According to CCSD(T)//ωB97X-D3(BJ), the gas-phase ligand exchange RuCl4 + AlH3 → RuHCl3 + AlH2Cl (remark: not checked against measurements; a ground state's spin is unsure) has a ΔHr(T = 298 K) of -156.0 kJ/mol. According to RPBE//rev-vdW-DF2, TaCl4_ads → TaCl3_ads + Cl_ads on silicon-terminated TaSi2(10-12) (remark: this method puts whole depositions too far uphill; the surface itself rearranges) has a surface reaction energy ΔE, each adsorbate in its own cell of -0.76 eV. According to r²SCAN on HSE06 geometries, Mn on Si's site in 4H-SiC [P63mc] (4H polytype, charge -1, spin 2, on the quasi-cubic site of Si, about Cs symmetry) has a net spin magnetization summed over all C sites of 0.10 electrons, a net spin magnetization summed over all Mn sites of 3.64 electrons and a net spin magnetization summed over all Si sites of 0.27 electrons. According to DD-r²SCAN, a Si vacancy in disilicon dinitride oxide [Cmc2_1] (net magnetization 1 μB (q = -3), 0 μB (q = -4)) (remark: an unsure charge correction) has a (-3/-4) thermodynamic transition level above the valence band edge of 5.44 eV and a (-3/-4) thermodynamic transition level below the conduction band edge of 2.60 eV. According to r²SCAN+rVV10 on rescaled r²SCAN geometries, an interstitial P atom in titanium aluminide [P4/mmm] (lowest-energy site, P coordinated by 4 Ti and 2 Al, P from PH3 with H2 as by-product) (remark: not checked against measurements; run without spin, though r2SCAN would give the crystal moments) has a solution energy E_sol excluding zero-point energy of 0.79 eV and an E_sol incl. r2SCAN ZPE of 0.64 eV. At the PBEsol ΔSCF on r²SCAN+rVV10 geometries level, a Ga atom (in CH3Ga; bonded to C, and to 2 Ni and 2 Si of the surface) of reacted GaMe3 (split into CH3Ga (on Ni and Si) and 2 × CH3 (on Si)) on bare (010) surface of NiSi (space group Pnma, b < a and b < c) (surface concentration Γ = 0.89 nm⁻²) (remark: not checked against measurements; the thin slab distorts; the surface is metastable, as it has a lower form; other products may be lower) shows a core-level Ga 2p3/2 binding-energy shift (relative to Ga bonded to 3 C in gaseous GaMe3, after adding the adsorbate-free surface's work function) of -2.17 eV. According to HISS, an O vacancy with added H near the interface of amorphous HfO2 on amorphous In2O3 (6.5 Å into the amorphous In2O3 from interface 1) (remark: one site in one model; shallow levels aren't counted; the passivant doesn't stay bonded at the defect; a nearby site is lower; a lower state of another sort isn't counted; its depth differs with its charge) has a stable charge q between the valence and conduction band edges of a-In2O3 of 3 e. According to r²SCAN on r²SCAN+rVV10 geometries, the reaction Si-O + HF → Si-F + H-O of one molecule with one Si-O bond in glassy SiO2 (a single typical 1.62 Å bond between the attacked Si (bound to 4 O) and the leaving O (bound to 2 Si, bond angle 128°)) (remark: not checked against measurements; a learned potential made the glass) has a pre-reactive complex energy relative to the separated reactants (free molecule and empty glass) of -0.23 eV.